| formula | space group | system | functional | electron affinity (EA) [eV] |
|---|---|---|---|---|
| SnHfO4 (100) surface | P2_1/m | 11.3 Å thick film | GGA-PBEsol | 5.02 |
| α-MgCl2 | R-3m | ultrathin sheet, layer number N = 1 | HSE06@PBE | 1.75 |